First-principles data

crystal, symmetry, case, method, remark, result
"Ru adatom on a free-standing 1H-MoS₂ monolayer with a single top-side S vacancy, biaxially stretched by 4%", -, -, r2SCAN+rVV10, this method missed its lab check, "adsorption energy at the most stable site, relative to the isolated atom (positive = bound) 5.14 eV; penetration transition-state energy vs. free atom -2.73 eV; energy at the most stable site relative to bulk Ru 1.53 eV; energy of the penetration transition state referenced to bulk Ru 3.95 eV; energy change from an adatom on the pristine sheet to the most stable site -2.04 eV; transition-state energy for passing through the sheet, relative to an adatom on the pristine sheet 0.37 eV"
SF₄ on Si(111) terminated by one H atom per surface Si atom, -, molecularly adsorbed at 0.87 per nm², r2SCAN+rVV10, not checked against measurements, adsorption energy (negative if bound) -0.20 eV
C2H2 adsorbed on bare C54-TiSi2(001), -, "coverage 0.64 per nm², intact", optB88-vdW, "not checked against measurements; the thin slab distorts; the surface is metastable, as it has a lower form", adsorption energy (negative if bound) -2.98 eV
MgCl₂ bulk, R-3m, etch reaction MgCl2(s) + 2 CH3CN(g) → MgCl2(CH3CN)2(g), HSE06-D3(BJ)//r2SCAN+rVV10, only r2SCAN+rVV10 has a lab check's verdict, energy change of the overall reaction per etched atom 0.87 eV
antipolar orthorhombic (Pbca) Hf0.5Zr0.5O2 with Ca on 3.12% of the cation sites and compensating vacancies on 1.56% of the O sites, -, "clamped to the polar phase's (111) plane at +2% biaxial strain, in its own lowest orientation, one quasi-random Zr16Hf15CaO63 cell", DFT (PBEsol), not checked against measurements, pseudocubic short-axis length 5.070 angstrom; intermediate axis length of the pseudocubic unit cell 5.114 angstrom; longest pseudocubic lattice constant 5.288 angstrom
unstrained Si₀.₂₅Ge₀.₇₅(001) with an overlayer of SiO₂, -, mean line of the regular Ge atoms inside the Si0.25Ge0.75 in a stack, HSE06 ΔSCF, one small model of the interface; the alloy is an ordered stand-in, "Ge 2p ΔBE, solid (vs. Si₀.₂₅Ge₀.₇₅ VBM) minus GeH₄ gas (vs. vacuum level) -7.66 eV"
bare Pnma-NiSi(010) (shortest cell edge along b), -, "O atom (bonded to 2 Si of the surface) of reacted NO (split into N (on Ni and Si) and O (on Si)), at a coverage of 0.89/nm²", PBEsol ΔSCF on r2SCAN+rVV10 geometries, "its lab check passed, but had no case like this; the thin slab distorts; the surface is metastable, as it has a lower form; other products may be lower", binding energy E_b of the oxygen 1s level with respect to the Fermi energy after calibration to one experimental line 530.56 eV
GeAsSe, Pnna, "substitutional silicon impurity at the selenium site, best-case growth conditions for incorporation, μ_Si = -0.51 eV and μ_Se = -0.5 eV with the elemental standard states as zero", r2SCAN+rVV10 with HSE06 band edges, not checked against measurements, E_form at the VBM (q = +2) 1.37 eV; E_form at the VBM (q = +1) 2.08 eV; E_form at the VBM (q = 0) 2.40 eV; E_form at the VBM (q = -1) 3.99 eV; E_form at the VBM (q = -2) 5.67 eV; defect formation energy E^f for a mid-gap Fermi level 2.40 eV
"SiOCH, modeled as methylated amorphous SiO₂ with 2.8 Si-CH₃ and 1.4 OH per nm²", -, "GeCl4 adsorbed, 1.45 nm² supercell", transition-state theory on ωB97M-V//r2SCAN+rVV10, not checked against measurements; one patch of a glass that a learned potential made; the slab may have a lower form, Arrhenius parameter E_a of molecular desorption at 250 °C 0.41 eV; log10 of the first-order rate constant for molecular desorption in s⁻¹ at 150 °C 11.0; log10 of the first-order rate constant for molecular desorption in s⁻¹ at 250 °C 11.9; log10 of the first-order rate constant for molecular desorption in s⁻¹ at 350 °C 12.5; log10 of the first-order rate constant for molecular desorption in s⁻¹ at 450 °C 12.9
the aqueous reaction H2O2 + Ge(OH)(SiH3)3 → H2O + Ge(OH)(SiH3)2(OSiH3), -, "undissociated molecules at 1 mol/L in pure water, no explicit solvent", DLPNO-CCSD(T)/CBS//B3LYP-D4 plus ωB97M-V/SMD solvation, checked against only a few measurements, Gibbs free energy change for the reaction at 25 °C -446.9 kJ mol⁻¹
indium gallium zinc oxide, P2/m, "fluorine at an interstitial site paired with fluorine at an interstitial site, row-ordered Ga/Zn, charge state -2, at the O site coordinated by 2 Ga (1.90 Å) and 2 Zn (1.99–2.34 Å)", r2SCAN meta-GGA, -, "Bader charge on a single O atom at 1.5 Å from the defect centre -1.29 e; partial charge q from Bader analysis of one Ga atom 2.1 Å away from the defect center, the lower in signed value of 2 types there 1.94 e; net Bader charge of one gallium atom located 2.1 Å from the center of the defect, for the higher-valued of 2 kinds of site there 2.01 e; Bader charge on a single Zn atom at 2.1 Å from the defect centre 1.38 e; Bader charge on a single Zn atom at 2.2 Å from the defect centre 1.35 e; Bader charge on a single O atom at 2.9 Å from the defect centre -1.28 e"
β-trisilicon tetranitride, -, "substitutional silver impurity at the silicon site, lowest-energy configuration for each charge state", HSE06 hybrid DFT, the supercell may bias an open shell's anisotropy; not checked against measurements, "shift of the defect formation energy on -1.5% hydrostatic volume change, q = -1, Fermi level pinned at the valence band maximum 304 meV; shift of the defect formation energy on +1.5% hydrostatic volume change, q = -1, Fermi level pinned at the valence band maximum -303 meV; ΔE_form (-2% biaxial strain, (001) plane, q = -1, E_F at VBM) 392 meV; ΔE_form (+2% biaxial strain, (001) plane, q = -1, E_F at VBM) -500 meV; ΔE_form (-1% strain, uniaxial stress ∥ [100], q = -1, E_F at VBM, most stable orientation) 2 meV; ΔE_form (+1% strain, uniaxial stress ∥ [100], q = -1, E_F at VBM, most stable orientation) -102 meV"
an isolated pair of neutral Sb and Xe atoms, -, "lowest electronic state found, the interaction energy over the bare nuclei's repulsion", scalar-relativistic r2SCAN, not checked against measurements, Coulomb screening function at an internuclear distance of 3.75 Å 5.44e-06; Coulomb screening function at an internuclear distance of 4 Å 1.64e-06
Sc₃MgRu₂ intermetallic, P4/mmm, r2SCAN lattice parameters and atomic positions, r2SCAN + Boltzmann transport with a constant mean free path, this method missed its lab check, apparent carrier conc. n_Hall at 295 K (from magnitude of avg. R_H) 2.13 ×10²² cm⁻³; Hall mobility per nm of mean free path at 295 K 2.39 cm2/V·s
monoclinic HfO2, P21/c, "interstitial Ru, net spin 2 μB at charge +2 and 1 μB at charge +1", HISS, "the spin is unsure; the host also self-traps holes; such barriers missed their lab check, and real ones can be far lower", "classical activation energy for hole capture at charge +1, from the CC diagram 1.57 eV; Marcus-theory energy barrier to hole capture, initial charge +1 1.54 eV"
"NMe3 adsorbed on amorphous Si2N2O with 1.7 NH2, 3.4 OH and 3.4 NH per nm²", -, molecularly adsorbed at 0.85 per nm², r2SCAN+rVV10, "one small patch, and a learned potential made the glass; the surface is metastable, as it has a lower form", d_min(H···N) for O-H···N hydrogen bonds donated by the surface 1.59 angstrom; largest change in C-N bond length on adsorption 0.011 angstrom
polar dissociation of an isolated GeCl(NH₂)₃ molecule to GeCl(NH₂)₂⁺ and NH₂⁻ by electron impact, -, -, r2SCAN-D4//ωB97X-D3(BJ), not checked against measurements, 0 K thermochemical threshold energy 9.84 eV
copper dialuminide, I4/mcm, "free-standing (110) nanofilm (thickness 0.57 nm), atomic layers: 5, termination: Al on both faces, as-cut spacing to next Al layer: 1.35 Å, adsorbate: ordered N on top face, coverage: 4.9 atoms/nm²", RPBE on rescaled r2SCAN geometries, this method missed its lab check on elements' work functions, average work function of the top and bottom surfaces 4.14 eV
Ti in place of Zn at the 180° domain wall on (21-30) in wurtzite ZnO, -, "an IDB* with a kink every 2½ cells, whose step moves those kinks, charge +2, one defect per 89 Å² of wall", LDA on r2SCAN+rVV10 geometries, not checked against measurements, "DW migration barrier, defect-free, same wall area 0.524 eV"
gas-phase dissociative ionization e⁻ + SiMeBr2 → SiBr2⁺ + CH3 + 2 e⁻, -, -, r2SCAN-D4//ωB97X-D3(BJ), not checked against measurements, 0 K thermochemical threshold energy 11.12 eV
"near-interface Ge dangling bond (back bonds: 2 Ge, 1 O) in GeO₂ on Ge(001)", -, at a depth of 0.8 Å in the Ge from interface 1, r2SCAN meta-GGA, one site in one model; one charge is only metastable; the same calculation in HSE06 failed its lab check on Si and SiC, +1/0 CTL with respect to the VBM of Ge -0.25 eV
clean copper (111) surface, -, "NH3 adsorbed on a full inhibitor layer of aniline (bound by aniline → C6H6N* + ½ H2; 5.4 per nm²), 1.48 nm² supercell", optB88-vdW//r2SCAN+rVV10, r2SCAN+rVV10 missed its lab check on layers' densities and losses; the reference surface relaxed to a lower form, "energy of molecular adsorption, with negative values meaning bound -0.09 eV"
bare W(110), -, "reaction Mo(CO)6 → Mo(CO)5* + CO* at a full inhibitor layer of acetylacetone (enol) (bound by Hacac → C5H7O2* + ½ H2; 2.7 per nm²), less one molecule per cell,, 1.48 nm² cell", r2SCAN+rVV10, not checked against measurements, "E_TS − E(separated reactants) -4.96 eV; barrier height measured from the adsorbed state 0.50 eV; change in transition-state energy due to the inhibitor (inhibited − uninhibited, most favorable site on each) 0.64 eV; ΔE, separated reactants → adsorbed products -4.97 eV"
amorphous In-Ga-Zn-O (In:Ga:Zn = 3:1:1), -, "Ga atom (bonded to 4 O at 1.84 to 1.89 Å), quenched structure 3, no defects", HSE06 on r2SCAN geometries, such values missed their lab check; a learned potential made the glass, C_Q(⁷¹Ga) 14.7 MHz
ZB AlN containing 4.17% erbium (cation basis), -, "zero stress, one Al₄₆Er₂N₄₈ special quasirandom structure (SQS)", r2SCAN+rVV10, -, effective coordination of Al atoms 4.0; average bond length of Al 1.895 angstrom; effective coordination of Er atoms 4.0; average bond length of Er 2.157 angstrom; effective coordination of N atoms 3.9; average bond length of N 1.899 angstrom
homoepitaxial Au adatom on Au(111) under 1.5% biaxial tensile strain, -, -, DFT (PBEsol), not checked against measurements, adatom migration barrier for hopping in the most favorable direction 0.157 eV
free pair of neutral ruthenium and cadmium atoms, -, lowest-energy spin-unrestricted solution found, scalar-relativistic r2SCAN, -, 2M_S at R = 0.35 Å 4; 2M_S at R = 0.4 Å 4; 2M_S at R = 0.45 Å 4; 2M_S at R = 0.5 Å 4; 2M_S at R = 0.6 Å 0.00; 2M_S at R = 0.7 Å 0.00
gas-phase dissociative electron attachment e⁻ + GaMe3(C2H4) → GaMe2(C2H4)⁻ + CH3, -, -, B2GP-PLYP-D3(BJ)//ωB97X-D3(BJ), not checked against measurements, 0 K thermochemical threshold energy 1.69 eV
molybdenum, Im3̄m, Au substituting for Mo at the unstable stacking fault for 1/2[111̄] slip on (112), r2SCAN meta-GGA, not checked against measurements, "E_seg at the site nearest the fault plane, negative for binding -1.145 eV"
amorphous In-Ga-Zn-O (In:Ga:Zn = 1:1:2), -, "O atom (neighbours Zn at 1.88 Å (which has 3 O), Zn at 2.09 Å (4 O), In at 2.13 Å (5 O), In at 2.26 Å (6 O); 2.23 Å from the defect) at an O vacancy (charge +2; the missing O was bonded to 1 Ga and 2 Zn; nearest metals Zn at 1.9 Å, Zn at 2.1 Å, Ga at 2.6 Å, Ga at 3.1 Å and Zn at 3.2 Å)", r2SCAN with half a core hole, such values missed their lab check; a learned potential made the glass, "O K-edge XANES onset shift (same atom, with defect minus without) 0.28 eV; O K-edge absorption centroid shift relative to the same atom without the defect 0.00 eV"
PdSi, Pnma, Si vacancy, RPBE + transition-state theory with r2SCAN vibrations, the same calculation in r2SCAN missed its lab check on diffusion in compounds, base-10 logarithm of the c-axis defect diffusivity in cm²/s at 300 °C -10.1
amorphous In-Ga-Zn-O (In:Ga:Zn = 3:2:1), -, "O atom (bonded to 4 In at 2.13 to 2.29 Å), quenched structure 2, no defects", r2SCAN meta-GGA, such values missed their lab check; a learned potential made the glass, NQCC C_Q for ¹⁷O 2.94 MHz; asymmetry parameter η of the electric field gradient tensor 0.30